When a Ga atom (bonded to 4 O at 1.82 to 2.00 Å) in amorphous In-Ga-O with In:Ga = 1:5 (quenched, defect-free, sample ID 5) is calculated with HSE06 on r2SCAN geometries (remark: such values missed their lab check; a learned potential made the glass), the quadrupole coupling C_Q of ⁷¹Ga is 30.2 MHz.
When vacancy-assisted osmium migration in W2C (tungsten semicarbide) in P-31m (replacing tungsten, with a tungsten-site vacancy as its partner) is calculated with optB86b-vdW on r2SCAN geometries (remark: not checked against measurements; activation energies built on it missed their lab check), the migration barrier (along [001]) is 2.81 eV, the upper bound on the migration barrier (in all three dimensions) is 3.09 eV and the top of the highest hop in which the guest moves (above the lowest guest-vacancy pair) is 2.47 eV.
When the Zn_i defect in AlGaSb2 in P-4m2 (atomically ordered alloy) is calculated with DD-RSH-CAM (remark: a further charge may be stable; a lower state may be missing; this method missed its lab check), the highest stable charge is 1 e and the lowest stable charge is 0.00 e.
When interstitial O near the Ge(001)/GeO2 interface (depth 1.2 Å in Ge (interface 1), bonded to 2 Ge in charge state 0 and to 2 Ge in charge state -2) is calculated with TASK (remark: one site in one model; one charge is only metastable; its rebonding leaves an atom further out short of a bond; not converged with the cell's size; its depth differs with its charge; the same calculation in HSE06 missed its lab check), the transition level above valence band of Ge (0/-1) is 1.79 eV and the transition level above valence band of Ge (0/-2) is 1.13 eV.
We ran ωB97M-V//ωB97X-D3(BJ) on the gas-phase ligand exchange In(CH3)3 + Si(CH3)3(N(CH3)2) → In(N(CH3)2)(CH3)2 + Si(CH3)4 (remark: not checked against measurements) and found that its reaction enthalpy at 298 K is 13.5 kJ/mol, its Gibbs energy of reaction at 100 °C and 1 bar is 26.4 kJ/mol, its Gibbs energy of reaction at 200 °C and 1 bar is 29.3 kJ/mol, its Gibbs energy of reaction at 300 °C and 1 bar is 32.0 kJ/mol and its Gibbs energy of reaction at 400 °C and 1 bar is 34.7 kJ/mol.
We ran rev-vdW-DF2 on r2SCAN+rVV10 geometries on one Kr atom in TiSi2O6 in non-crystalline form (at one cell's bottleneck, in a ring of 3 Ti, 4 Si and 7 O atoms, centred 2.19 Å from the nearest atom of the undisturbed glass, closest contact Kr to O 2.66 Å) (remark: not checked against measurements; a learned potential made the glass) and found that its barrier to permeation (highest point of the easiest path through the glass, relative to the free gas) is 2.18 eV.
We ran r2SCAN on an O atom (bonded to 3 In at 2.04 to 2.10 Å) in amorphous In-Ga oxide (In:Ga = 2:1) (defect-free, quenched sample 8) (remark: such values missed their lab check; a learned potential made the glass) and found that its quadrupole coupling C_Q of ¹⁷O is 4.42 MHz and its field-gradient asymmetry η is 0.33.
When Ruddlesden-Popper Sr4Ti3O10 with Sr-site Ca substitution (x = 1/2 per formula unit) (zero stress, P1, axes of the ideal RP cell with a ≤ b) is calculated with PBEsol on r2SCAN+rVV10 geometries (remark: not checked against measurements), the mean Born effective charge of Sr along a is 2.47 e, the mean Born effective charge of Sr along b is 2.47 e, the mean Born effective charge of Sr along c is 2.61 e, the mean Born effective charge of Ca along a is 2.33 e, the mean Born effective charge of Ca along b is 2.40 e and the mean Born effective charge of Ca along c is 2.99 e.
We ran TASK on a near-interface O vacancy complexed with 2 H atoms at Al2O3/GaN(0001) (Al2O3/GaN interface #1 (Ga-polar, (0001)), 1.1 Å on the amorphous Al2O3 side) (remark: one site in one model; shallow levels aren't counted; the passivant doesn't stay bonded at the defect; includes a wider rearrangement of the stack) and found that its stable charge with the Fermi level at the VBM of GaN is 4 e and its stable charge with the Fermi level at the CBM of GaN is 0.00 e.
When the reaction cyclo[C(CH3)(Si)CHCHCHCH]* → (MeCp)* + Si* on Si-terminated HfSi(210) (axes b < c < a) is calculated with RPBE//rev-vdW-DF2 (remark: not checked against measurements), the reaction energy (each species adsorbed separately) is -0.86 eV.
We ran optB88-vdW//rev-vdW-DF2 on the reaction NbF5* → NbF4* + F* on Si-terminated NbSi2(10-12) precovered with 13.7 Si per nm² (1.53 nm² cell) (remark: the same calculation in rev-vdW-DF2 missed its lab check on clean surfaces' barriers; a ligand has nearly left the adsorbed molecule; the layer has a lower arrangement that the search missed) and found that its activation barrier from the adsorbed reactant is 0.02 eV.
When the band of the Si-O stretch of OH bonded to Si (mixed with the motion of the slab's own bonds; one mode per cell) at the reacting site before the step O-HfCl3* + MeOH → O-HfCl2(OMe)* + HCl (earlier: HfCl4 binds at O-H and loses Cl as HCl) on α-cristobalite SiO2(101) slab bearing 4.9 single silanols (≡Si-OH) per square nanometer of surface (cell area 1.6 nm²) is calculated with rev-vdW-DF2 (remark: such values missed their lab check in r2SCAN+rVV10), the harmonic wavenumber is 946 cm-1.
When intact adsorbed N2H4 on clean m-HfO2(001) (surface coverage 0.95 nm⁻²) is calculated with r2SCAN on r2SCAN+rVV10 geometries (remark: the surface is metastable, as it has a lower form), the shift of the vacuum level by the adsorbate (relative to the adsorbate-free surface) is -1.27 eV.
We ran HSE06 on the N_O–La_Zr pair in monoclinic zirconium oxide in P21/c (charge -1, spin 1/2, on the O site with 4 Zr at a mean 2.21 Å, about C1 symmetry, nucleus: O with 2 Zr at 1.98 to 2.07 Å and 1 La at 2.24 Å, 4.49 Å from the atom with the most spin) (remark: this charge is never the stable one) and found that its principal ¹⁷O hyperfine value (smallest in size) is -5.37 MHz, its principal ¹⁷O hyperfine value (middle in size) is -5.48 MHz, its principal ¹⁷O hyperfine value (largest in size) is -13.8 MHz and its core-polarization part of the isotropic ¹⁷O hyperfine coupling is 2.21 MHz.
We ran r2SCAN+rVV10 on a gain peak (mostly the umbrella of CH3 bonded to Al) in the infrared difference spectrum (after less before, reacting groups only, field normal to the surface, 20 cm-1 line width) of the step O-H* + AlMe3 → O-AlMe2* + CH4 on a-InGaZnO4 terminated by OH at an areal density of 6.9 nm⁻² (cell area 1.2 nm²) (remark: such values missed their lab check in r2SCAN+rVV10; one small patch, and a learned potential made the glass; the product may have lower forms) and found that its harmonic wavenumber is 1202 cm-1.
When the transition state of the gas-phase silylation MoHCp(CO)3 + SiH4 → MoH(SiH3)(CO)3 + CpH (on the singlet potential energy surface) is calculated with ωB97X-D3(BJ), the H-C distance (forming bond) is 1.76 Å and the H-C Mayer bond order (forming bond) is 0.27.
When an ordered monolayer of the sulfonic acid C4H10O3S (R-SO3H → RSO3* + ½ H2, R = butyl) on unmodified rhodium (111) is calculated with BEEF-vdW on rev-vdW-DF2 geometries (remark: this kind of calculation missed its lab check), the packing density with the lowest energy per molecule (out of 3.22, 4.02 and 4.6) is 4.02 molecules/nm².
When gaseous SiEt(NMe2) (name: (dimethylamido)(ethyl)silicon) is calculated with binary-encounter-Bethe (BEB) theory on G0W0 levels//ωB97X-D3(BJ) (remark: not checked against measurements), the total electron-impact ionization cross section at 70 eV is 18.6 Å², the total electron-impact ionization cross section at 100 eV is 17.8 Å², the total electron-impact ionization cross section at 200 eV is 13.7 Å², the total electron-impact ionization cross section at 500 eV is 7.88 Å² and the total electron-impact ionization cross section at 1000 eV is 4.73 Å².
We ran PBE0-D3(BJ)/SMD//B3LYP-D4 on the aqueous oxidation of the Al-As bond of Al(OH)2(H2O)-AsH2 (a cluster model of AlAs) by H2O2 (3 further explicit waters, etchant at 1 mol/L, multistep oxidation) (remark: this method missed its lab check; includes the metal's uptake of water; the metal may hold too few waters) and found that its Gibbs energy of the product complex relative to the separated reactants (25 °C) is -385.8 kJ/mol.
When Os solute in IrO2 (iridium dioxide) in P42/mnm (element-rich limits at μi = μi(pure element) or where a vacancy formation energy reaches zero, other compounds neglected) is calculated with r2SCAN (remark: not checked against measurements; this route is in doubt), the equilibrium activation energy of diffusion as an interstitial, from its most stable site (Ir-rich) is 6.53 eV and the equilibrium activation energy of diffusion as an interstitial, from its most stable site (O-rich) is 9.39 eV.
When interstitial hydrogen in amorphous indium gallium oxide (In:Ga = 1:1) (sample-averaged value) is calculated with DD-PBE0 + transition-state theory with r2SCAN prefactors (remark: a learned potential made the glass; the activation energy is too high, to judge by measurements), the log10 of the defect's diffusivity in cm²/s (charge +1, at 100 °C) is -20.0 and the log10 of the defect's diffusivity in cm²/s (charge +1, at 200 °C) is -15.9.
When an O vacancy with added 2 H near the interface of amorphous Al2O3 on amorphous SiO2 (2.6 Å into the amorphous Al2O3 from interface 1) is calculated with r2SCAN (remark: one site in one model; the passivant doesn't stay bonded at the defect; includes a wider rearrangement of the stack; an unsure charge correction; the same calculation in HSE06 missed its lab check), the transition level above valence band of amorphous Al2O3 (+4/+2) is 0.80 eV.
We ran r2SCAN with HSE06 band edges on the Na_Ga defect in luzonite-type AlGa3As4 (atomically ordered alloy) and found that its transition level above valence band (0/-1) is 0.37 eV, its transition level below conduction band (0/-1) is 1.30 eV, its transition level above valence band (-1/-2) is 0.66 eV and its transition level below conduction band (-1/-2) is 1.01 eV.
We ran ωB97M-V/SMD//B3LYP-D4 on the aqueous oxidation of the Si-H bond of SiF3-H by peracetic acid with HF (3 further explicit waters, etchant at 1 mol/L, its parts already together, multistep oxidation) (remark: this method missed its lab check) and found that its Gibbs energy barrier at 25 °C (largest rise from the reactants or any minimum reached first, even off the path) is 74.8 kJ/mol and its log10 of the Eyring rate per bond in s⁻¹ (25 °C, 1 mol/L of preassociated etchant) is -0.3.